Q: What does LDA give for PoBiBr (P3m1, trigonal)?
A: The theoretical energy gap is 0.64 eV.

Task: estimate the r²SCAN result for Pb$_2$Zn$_2$GeO$_8$ (C2/m, monoclinic).
Answer: ρ 7.269 g/cm³, mean nearest-neighbour (NN) spacing 1.961 Å, length of lattice vector a 11.19 Å, lattice constant b 3.243 Å, unit cell dimension c 10.56 Å and conventional unit-cell parameter β 117.2 deg

Q: What does HSE give for SnNa$_2$H$_5$F (I4mm, tetragonal)?
A: The theoretical energy gap is 1.29 eV.

Q: What does GGA-PBEsol give for HfMo3N4 (C2/m) (-3% uniaxial strain along [001])?
A: The mean density of states in a window of roughly ±0.2 eV centred on E$_F$ is 0.357 states/eV per atom, the total energy per atom referenced to zero strain is 13.16 meV/atom and the longitudinal stress in uniaxial tension (+) or compression (−) is -14.09 GPa.

Q: What does GGA-PBEsol give for Hf2Ge (I4/mcm) (-3% uniaxial strain along [110])?
A: The V/N is 18.5 A^3/atom.

Task: estimate the r²SCAN result for Cu$_4$Pt$_3$ (R3m, rhombohedral) ((0001) in-plane biaxial strain of -1%).
Answer: length of lattice vector a 2.666 Å, unit cell dimension c 45.17 Å, ρ 15.04 g/cm³, mean nearest-neighbour (NN) spacing 2.584 Å, minimum distance from Pt to its nearest neighbors 2.637 Å and maximum first-shell Pt–neighbour separation r$_{max}$ 2.924 Å

Task: estimate the GGA-PBEsol result for AgAu2Sb (Pmmm).
Answer: ΔE$_f$ 0.10 eV atom⁻¹

Q: What does rVV10 give for C$_3$HClTe$_3$ (P2$_1$/c, monoclinic) (at 4 GPa)?
A: The CBM effective mass is 0.68 m_e.

Q: What does HISS give for NiCrY$_2$Ge$_4$ (Amm2, orthorhombic) (remark: not the ground state; doubtful: it relaxed to a cell whose proportions differ from the given one's by over 8%)?
A: The mean density of states in a window of roughly ±0.2 eV centred on E$_F$ is 0.219 states/eV per atom, the near-E$_F$ spin polarization is 17.89 % and the largest local magnetic moment (spin contribution) is 3.815 Bohr magnetons.

Q: What does r²SCAN give for SnGe$_2$C$_2$ (Imm2, orthorhombic)?
A: The mean density of states in a window of roughly ±0.2 eV centred on E$_F$ is 0.122 states/eV per atom.

Q: What does GGA-PBEsol give for V$_3$MoO$_8$ (P2/m, monoclinic)?
A: The ⟨d⟩ from the Mo site to its 6 NNs is 1.977 Å.

Task: estimate the GGA-PBEsol result for CaCoC (P4/nmm).
Answer: mean density of states in a window of roughly ±0.2 eV centred on E$_F$ 0.437 states/eV per atom